{"compound": "NTa", "space_group": "P-62m, no. 189", "system": "migration of the F interstitial, kick-out path with F replacing lattice N, fastest axis [001], HF and H₂ partial pressures of 1 bar each, dilute limit, compound formation neglected", "method": "r2SCAN+rVV10 + harmonic transition-state theory on rescaled r2SCAN geometries and vibrations", "remark": "not checked against measurements; a lower path may have been missed", "log₁₀[Φ/(atoms m⁻¹ s⁻¹)] at 100 °C": -64.8, "log₁₀[Φ/(atoms m⁻¹ s⁻¹)] at 400 °C": -28.0, "log₁₀[Φ/(atoms m⁻¹ s⁻¹)] at 800 °C": -10.9}
{"compound": "Rh", "space_group": "Fm-3m, no. 225", "system": "migration of the H interstitial, tunneling neglected, 1 bar H₂, assuming a dilute solution and no compound formation", "method": "RPBE + harmonic transition-state theory on rescaled r2SCAN geometries and vibrations", "remark": "the same calculation in r2SCAN missed its lab check on activation energies", "log₁₀[Φ/(atoms m⁻¹ s⁻¹)] at 100 °C": 9.2, "log₁₀[Φ/(atoms m⁻¹ s⁻¹)] at 400 °C": 13.8, "log₁₀[Φ/(atoms m⁻¹ s⁻¹)] at 800 °C": 15.9}
{"compound": "Al₃Sc", "space_group": "Pm-3m, no. 221", "system": "migration of the F interstitial, F₂ pressure of 1 bar, dilute limit assumed, compound phases excluded", "method": "r2SCAN + harmonic transition-state theory", "remark": "not checked against measurements; beyond the dilute limit, so only a formal value", "log₁₀[Φ/(atoms m⁻¹ s⁻¹)] at 100 °C": 38.5, "log₁₀[Φ/(atoms m⁻¹ s⁻¹)] at 400 °C": 29.7, "log₁₀[Φ/(atoms m⁻¹ s⁻¹)] at 800 °C": 25.6}